Computed values

MnFe3Ga4 in R3; DFT-r2SCAN; magnetic moment per atom 1.19 Bohr magnetons per atom